Calculated properties

formula, space group, case, theory, remark, result
GdGaO3, Pnma, "(100) surface, ending in 2 O over Gd", r2SCAN, -, sphere-integrated magnetic moment of the topmost gadolinium atoms 6.84 Bohr magnetons
VO, Pmmn, "(010) surface, ending in VO over VO", r²SCAN+U, -, sphere-integrated magnetic moment of the topmost vanadium atoms 2.17 Bohr magnetons
Fe₃Ga₂(10-11) surface, R-3m, Ga termination above Fe, r2SCAN, -, sphere-integrated magnetic moment of the topmost iron atoms 3.04 Bohr magnetons
BaCrN3, P21/m, "(10-1) surface, ending in N over Ba", r2SCAN, -, sphere-integrated magnetic moment of the topmost chromium atoms 0.28 Bohr magnetons
KNp(SO₄)₂(010) surface, P-1, O termination above O and K, r2SCAN, -, sphere-integrated magnetic moment of the topmost neptunium atoms 3.54 Bohr magnetons
NaGdSe₂(10-14) surface, R-3m, NaGdSe₂ termination above NaGdSe₂, r²SCAN+rVV10, -, sphere-integrated magnetic moment of the topmost gadolinium atoms 6.98 Bohr magnetons
TlCrTe₂(10-10) surface, P-3m1, Te termination above TlCr, r²SCAN+rVV10, -, sphere-integrated magnetic moment of the topmost chromium atoms 3.30 Bohr magnetons
Ba2NiO4, I4/mmm, "(001) surface, ending in BaO over NiO2", r2SCAN, -, sphere-integrated magnetic moment of the topmost nickel atoms 0.68 Bohr magnetons
Co₄Ni₃(011) surface, Immm, half a layer of Ni termination above Ni and Co, r2SCAN, -, sphere-integrated magnetic moment of the topmost nickel atoms 0.85 Bohr magnetons; sphere-integrated magnetic moment of the topmost cobalt atoms 2.06 Bohr magnetons
Sm₂Co₅Ga₂(0001) surface, R-3m, half a layer of Co termination above Sm, r2SCAN, 4f moments left out, sphere-integrated magnetic moment of the topmost cobalt atoms 2.00 Bohr magnetons
Fe₃Co₄Si(001) surface, I4/mmm, half a layer of FeSi termination above 2 Co, r2SCAN, -, sphere-integrated magnetic moment of the topmost iron atoms 3.12 Bohr magnetons; sphere-integrated magnetic moment of the topmost cobalt atoms 1.81 Bohr magnetons
NiAs-type iron monoantimonide(0001) surface, -, half a layer of Fe termination above Sb, r2SCAN, -, sphere-integrated magnetic moment of the topmost iron atoms 2.93 Bohr magnetons
cubic Laves phase GdAl₂(100) surface, -, half a layer of Al termination above Gd, r2SCAN, -, sphere-integrated magnetic moment of the topmost gadolinium atoms 7.37 Bohr magnetons
YCoGa(100) surface, Pnma, Y termination above Co, r2SCAN, -, sphere-integrated magnetic moment of the topmost cobalt atoms 1.45 Bohr magnetons
KTl2MoF6, Fm-3m, "(110) surface, ending in 2 F over KTl2MoF2", r²SCAN+U, -, sphere-integrated magnetic moment of the topmost molybdenum atoms 1.74 Bohr magnetons
ScMoF₆(100) surface, Fm-3m, half a layer of F termination above ScMoF₄ and 2 F, r²SCAN+U, -, sphere-integrated magnetic moment of the topmost molybdenum atoms 1.52 Bohr magnetons